Calculated properties

compound; symmetry; theory; result
rhombohedral EuZr4(PO4)6; R-3; r2SCAN; "average Bader volume of Eu 21.0 Å³; average Bader volume of Zr 10.1 Å³; average Bader volume of P 2.7 Å³; average Bader volume of O 16.9 Å³"
monoclinic TlBr5; Cm; r²SCAN+rVV10; "average Bader volume of Tl 31.4 Å³; average Bader volume of Br 33.9 Å³"
rhombohedral Ti3Ta3Pt2; R32; r2SCAN; "average Bader volume of Ti 10.4 Å³; average Bader volume of Ta 17.0 Å³; average Bader volume of Pt 24.8 Å³"
YPd3Au4; I4/mmm; r2SCAN; "average Bader volume of Y 13.1 Å³; average Bader volume of Pd 16.5 Å³; average Bader volume of Au 19.3 Å³"
rhombohedral SrAgSCl; R-3m; r²SCAN+rVV10; "average Bader volume of Ag 20.6 Å³; average Bader volume of Sr 18.3 Å³; average Bader volume of S 26.3 Å³; average Bader volume of Cl 33.6 Å³"
VMnFeRu; F-43m; r2SCAN; "average Bader volume of V 9.8 Å³; average Bader volume of Mn 10.8 Å³; average Bader volume of Fe 12.8 Å³; average Bader volume of Ru 18.1 Å³"
monoclinic K2NpSnS4; P2/m; r²SCAN+rVV10; "average Bader volume of K 21.1 Å³; average Bader volume of Np 19.7 Å³; average Bader volume of Sn 22.6 Å³; average Bader volume of S 32.0 Å³"
orthorhombic Nd3Tl5; Cmcm; r2SCAN; "average Bader volume of Nd 23.2 Å³; average Bader volume of Tl 31.7 Å³"
Mg2Al3Ge; R-3m; r2SCAN; "average Bader volume of Mg 7.1 Å³; average Bader volume of Al 21.3 Å³; average Bader volume of Ge 31.5 Å³"
tetragonal La5CTe4; I4; r²SCAN+rVV10; "average Bader volume of La 24.4 Å³; average Bader volume of C 24.6 Å³; average Bader volume of Te 41.7 Å³"
Sr4Sb2O9; P21/c; r2SCAN; "average Bader volume of Sr 16.3 Å³; average Bader volume of Sb 9.3 Å³; average Bader volume of O 14.6 Å³"
SrCaPb2Br8; P2/m; r²SCAN+rVV10; "average Bader volume of Sr 19.7 Å³; average Bader volume of Ca 13.9 Å³; average Bader volume of Pb 25.3 Å³; average Bader volume of Br 41.7 Å³"
BaAgZnF6; C2; r2SCAN; "average Bader volume of Ag 15.7 Å³; average Bader volume of Ba 26.6 Å³; average Bader volume of Zn 8.6 Å³; average Bader volume of F 16.2 Å³"
hcp indium; -; r2SCAN; average Bader volume of In 26.4 Å³
triclinic C7H6BFO2; P-1; r²SCAN+rVV10; "average Bader volume of C 10.2 Å³; average Bader volume of H 5.4 Å³; average Bader volume of B 2.1 Å³; average Bader volume of O 16.1 Å³; average Bader volume of F 16.5 Å³"
monoclinic Sr2Pt2Au; C2/c; r2SCAN; "average Bader volume of Sr 18.5 Å³; average Bader volume of Pt 26.9 Å³; average Bader volume of Au 27.8 Å³"